Computed values

The (100) surface plane of yttrium cobalt germanide YCo2Ge2 in P4/nmm (4.0 Å thin film) was studied in HSE (remark: doubtful: it includes the strain energy of another functional's geometry), where its surface energy per unit area equals 1.6 J/m^2.
Ge4RuP4 in P1 was studied in PET-OMat-S (machine-learned potential), where its average volume per atom equals 19 Å³ per atom.
Ni substituting for Pd in PdGa5 in I4/mcm (1 in 4) was studied in AM05 (remark: doubtful), where its near-Fermi-level density of states (DOS, window half-width ≈ 0.4 eV) equals 0.251 states/eV per atom.
S-site Bi (site 3 of 4) in ordered PtSSe0.75Te0.25 in Pm (1-in-8 replacement) was studied in r2SCAN+D3(BJ), where its unit-cell edge length a equals 6.441 Å, its cell length b equals 3.728 Å, its c equals 10.13 Å, its average bond length at the dopant site (3 nearest neighbors) equals 2.724 Å and its change in average atomic volume equals 1.279 %.
Within PBEsol+DMFT, the Fe-Co-Sn compound FeCoSn4 in I422 is found to have a largest long-lived d-shell local moment in the paramagnetic state of 0.817 μ_B, a max. d-shell μ_inst of 1.882 μ_B and a m*/m_band of 1.739.
the Sc-Cu-Zn-Al compound Sc4Cu2ZnAl in R-3m was studied in PET-MAD-S 1.6 (machine-learned potential), where its second-order elastic constant C44 equals 37.82 GPa, its Poisson's ratio (Voigt–Reuss–Hill average) equals 0.272, its longitudinal sound velocity v_l (polycrystalline) equals 5.390 km/s, its polycrystalline transverse sound velocity equals 3.015 km/s and its θ_D from the mean sound velocity equals 381.6 K.
Vanadium-site Ti (site 1 of 3) in V-Mo-Ru compound V6MoRu in P4/mmm (1-in-24 replacement) was studied in GGA-PBEsol, where its substitution energy equals 0.3 eV.
A neutral Ni monovacancy (site 2 of 3) in nickel silicide Ni5Si in Cmmm (periodic cell with 36 atoms) was studied in HSE (remark: doubtful), where its total magnetic moment per cell equals 16.86 μ_B.
Within HISS, a neutral Se antisite on the Te site (site 2 of 2) in Pb7S2Se2Te3 in P-1 (periodic cell with 28 atoms) is found to have a theoretical maximum bandgap in the neighbourhood of the Fermi energy of 1.055 eV and a theoretical gap between the highest occupied and lowest unoccupied levels of 1.055 eV.
Vanadium-site Ta in magnesium vanadium rhodium boride Mg2VRh5B2 in P4/mbm (1-in-4 replacement) was studied in HSE03, where its near-Fermi-level density of states (DOS, window half-width ≈ 0.4 eV) equals 0.248 states/eV per atom, its electron spin polarization in an energy window around E_F equals 10.81 %, its total magnetic moment per cell equals 4.343 μ_B and its maximum spin magnetic moment on a single atom equals 1.861 μ_B.
In4BiSb3O8 in R-3m was studied in SevenNet-0 (machine-learned potential), where its VRH shear modulus G equals 26.76 GPa, its Young's modulus E in the Hill approximation equals 73.95 GPa, its second-order elastic constant C11 equals 143.3 GPa, its second-order elastic constant C12 equals 80.71 GPa, its second-order elastic constant C13 equals 65.69 GPa and its second-order elastic constant C33 equals 243.9 GPa.
The (001) surface plane of Rb2SbF5 in Cmcm (16.9 Å thin film) was studied in r2SCAN+D4, where its conduction band minimum below the vacuum level equals 1.4 eV.
Within PBEsol0, Li2BF5 in I41/amd is found to have a theoretical maximum bandgap in the neighbourhood of the Fermi energy of 10.76 eV and a theoretical gap between the highest occupied and lowest unoccupied levels of 10.76 eV.
Within DFT-LDA, In2Si2O7 in C2/m is found to have a theoretical maximum bandgap in the neighbourhood of the Fermi energy of 2.889 eV and a theoretical gap between the highest occupied and lowest unoccupied levels of 2.889 eV.
Within r²SCAN, the (11-20) surface plane of potassium silver fluoride KAgF6 in R-3m (7.7 Å thin film) is found to have a conduction band minimum below the vacuum level of 8.2 eV.
Within HSE, As-site Te (next to 4 In) in ordered In0.6Ga0.4As0.4Sb0.6 in R3m (1-in-8 replacement) (remark: doubtful) is found to have a substitution energy of 0.4 eV.